compound & case & method & remark & result \\
\hline
Zn on Hf's site near the interface of amorphous HfO2 on amorphous InGa3Zn2O8 & 1.0 Å into the amorphous HfO2 from interface 1, at a site bonded to 5 O, Fermi level at the VBM of amorphous InGa3Zn2O8, against hcp Zn and hcp Hf & DFT (r2SCAN) & one site in one model; not converged with the cell's size; not checked against measurements & formation energy of the defect with charge q = -2 10.79 eV \\
ZrI adsorbed on the ZrAl$_3$(110) surface, D0₂₃ structure, Al-terminated & - & rev-vdW-DF2 & this method missed its lab check & energy of formation from Zr(s), HI(g) and H$_2$(g) -2.05 eV \\
V_As defect in the vicinity of the interface between Al$_2$O$_3$ and the Ga-terminated (001) surface of GaAs & 1.7 Å into the GaAs from interface 1, the upper cation-terminated (001) face of GaAs against Al2O3, at a site bonded to 4 Ga, Fermi level at the VBM of GaAs, against grey As & hybrid DFT (HSE06) & one site in one model; the defect moves or rebonds away from this site; includes a wider rearrangement of the stack; a lower state of another sort isn't counted; not converged with the cell's size; not checked against measurements & formation energy of the defect with charge q = +1 2.20 eV \\
OH adsorbed on Mo(321) precovered with 6.3 I per nm² & 1.11 nm² cell & RPBE//rev-vdW-DF2 & the same calculation in rev-vdW-DF2 missed its lab check on clean surfaces & reaction energy of formation from gaseous H$_2$O and gaseous H$_2$ -0.68 eV; ΔE$_{ads}$ relative to the clean surface (positive = weaker adsorption) 0.77 eV \\
Hf(cyclo[CCHCHCHCH])(N(CH3)2)3 adsorbed on Si-terminated HfSi(210) (axes b < c < a) & - & RPBE//rev-vdW-DF2 & the same calculation in rev-vdW-DF2 missed its lab check; an adsorbate's ring lies on the surface, and has nearly left its metal & ΔE$_{form}$ (ref. Hf(s), CH$_4$(g), NH$_3$(g), H$_2$(g)) 11.63 eV \\
interstitial H near the interface of amorphous Al2O3 on amorphous In3GaZn2O8 & 6.8 Å into the amorphous In3GaZn2O8 from interface 2, bonded to 1 O at charge +1, bonded to 1 In + 1 Zn at charge -1, Fermi level at the VBM of amorphous In3GaZn2O8, against H2 molecules & DFT (r2SCAN) & one site in one model; its depth differs with its charge; not checked against measurements & formation energy of the defect with charge q = -1 2.44 eV \\
atomic Si adsorbed on Ni-terminated δ-Ni2Si(100) (axes b < a < c) precovered with 13.4 Si per nm² & 1.05 nm² cell & RPBE//rev-vdW-DF2 & the same calculation in rev-vdW-DF2 missed its lab check on clean surfaces & reaction energy of formation from gaseous SiH$_4$ and gaseous H$_2$ 0.04 eV \\
HCOO adsorbate on Ru(0001) predosed with 1.3 dmpd per square nanometre & 1.59 nm² cell, dmpd: 2,4-dimethylpentadienyl & r²SCAN+rVV10//rev-vdW-DF2 & the same calculation in rev-vdW-DF2 missed its lab check on clean surfaces & formation energy (gas-phase references: H$_2$O, CH$_4$, H$_2$) 0.64 eV \\
one added water molecule, intact or split into two hydroxyls, in amorphous In-Zn oxide (In:Zn = 2:1) & at a site beside a void where it rests at charge 0 as two hydroxyls, with O bonded to In at 2.26 Å, In at 2.27 Å, In at 2.31 Å, and O bonded to Zn at 1.99 Å, In at 2.18 Å, Zn at 2.25 Å, Fermi level at the conduction band minimum, against water vapour & HISS & a learned potential made the glass; not checked against measurements, and a related check on crystals missed; without dispersion; one site in one model & formation energy at charge 0 -1.83 eV \\
C interstitial near the SiO$_2$/4H-SiC(1-100) interface & 6.2 Å into the 4H-SiC from interface 2, bonded to 1 C + 2 Si at charge +2, bonded to 4 Si at charge -2, Fermi level at the VBM of 4H-SiC, against graphite & hybrid DFT (HSE06) & one site in one model; the defect moves or rebonds away from this site; not checked against measurements & formation energy of the defect with charge q = -2 11.69 eV \\
Si on Hf's site near the interface of HfO2 on Si(001) & 3.1 Å into the amorphous HfO2 from interface 1, the upper (001) face of Si against HfO2, at a site bonded to 6 O, Fermi level at the VBM of Si, against Si and hcp Hf & hybrid DFT (HSE06) & one site in one model; a hybrid's energy for a metal is a doubtful reference; not checked against measurements & formation energy of the defect with charge q = 0 2.75 eV \\
H adatom on Si-terminated PtSi(011) (b < a < c setting) with 5.1 CH$_3$ nm⁻² preadsorbed & cell cross-section 1.58 nm^2 & optB88-vdW//rev-vdW-DF2 & the same calculation in rev-vdW-DF2 missed its lab check on clean surfaces & reaction energy of formation from gaseous H$_2$ 0.08 eV; ΔE$_{ads}$ relative to the clean surface (positive = weaker adsorption) 0.72 eV \\